[r²SCAN+rVV10] 1L-BiBrTe/1L-PtTeSe: interlayer binding energy = 13.4 meV/Å², d_int = 3.50 Å, interface dipole energy = -0.150 eV
[r²SCAN+rVV10 with HSE06 band edges] monoclinic GeS2 (001)/tetragonal Ba2HfS4 (110) stack: valence band offset of GeS2 with respect to Ba2HfS4 = -1.22 eV, conduction band offset of GeS2 with respect to Ba2HfS4 = 0.617 eV
[r²SCAN+rVV10] bcc La: theoretical density = 6.16 g/cm^3, decomposition energy (negative if stable) = 107 meV atom⁻¹, crystal binding energy relative to isolated atoms = 4.11 eV atom⁻¹, N(E_F) = 1.43 per eV per atom [experiment: density 5.97 g/cm³ (bcc); La (hexagonal, P63/mmc): cohesive energy 4.47 eV per atom]
[r²SCAN+rVV10 with HSE06 band edges] cubic Cu (110)/rhombohedral Ge4As2Te7 (0001) (remark: this method failed a lab check: a barrier's change between two metals on one substrate): p-type Schottky barrier height = 0.187 eV
[r²SCAN+rVV10 with HSE06 band edges] trigonal ZrS2 (0001)/trigonal SrMg2Sb2 (0001) stack: valence band offset of ZrS2 with respect to SrMg2Sb2 = -1.16 eV, conduction band offset of ZrS2 with respect to SrMg2Sb2 = -0.785 eV
[r²SCAN] Mn2Fe3Al4 (P-3m1): theoretical density = 5.44 g/cm^3, decomposition energy (negative if stable) = 49 meV atom⁻¹, crystal binding energy relative to isolated atoms = 4.10 eV atom⁻¹, N(E_F) = 0.50 per eV per atom
[r²SCAN+rVV10] cubic ScAl3 (100) on a tetragonal ZnF2 (110) substrate (remark: this method failed a lab check: work of separation): ideal work of separation (W_sep) = 1.05 J m⁻²
[r²SCAN] CrB-type ScSi: formation energy from the elements = -0.87 eV atom⁻¹
[r²SCAN+rVV10 with HSE06 band edges] P-4m2 AlGaAs2(100) [zincblende (110)] on P63/mmc LaSeF(10-12), fit 2: valence band offset of AlGaAs2 with respect to LaSeF = 1.22 eV, conduction band offset of AlGaAs2 with respect to LaSeF = 0.527 eV
[r²SCAN with HSE06 band edges] C49-TiSi2 on AlGaSb2(001) (remark: this method failed a lab check: a barrier's change between two contacts on one III–V crystal; this method failed a lab check: a barrier's change between two nitrides or other such compounds on Si or Ge): n-type Schottky barrier height = 0.450 eV, p-type Schottky barrier height = 0.398 eV
[a dielectric-dependent hybrid with spin–orbit coupling] β-Ga1.75In0.25O3–β-In0.5Al0.5GaO3 heterointerface, pseudomorphic on β-Ga2O3(001) (remark: this method failed a lab check: barrier for holes): valence band offset of β-Ga1.75In0.25O3 with respect to β-In0.5Al0.5GaO3 = -0.165 eV
[r²SCAN+rVV10 with HSE06 band edges] Au (111) on an YF3 (010) (β-YF3 type) substrate: n-type Schottky barrier height = 4.51 eV
[r²SCAN+rVV10] cubic Nb (110) on a cubic ZnGa2O4 (110) substrate (remark: this method failed a lab check: work of separation): ideal work of separation (W_sep) = 2.91 J m⁻²
[r²SCAN] CoSi/GaSb (110) interface: interfacial energy σ = 1.67 J m⁻²
[r²SCAN+rVV10] Ni (001) on a TaN-terminated TaN (0001) (ε-TaN structure) substrate: separation work = 3.11 J m⁻², W_adh (upper limit 2 × metal surface energy) = 3.11 J m⁻², wetting angle = 86.1 deg, metal–substrate distance = 1.87 Å
[r²SCAN] Zr2MoIn (Fm-3m): compression modulus = 134 GPa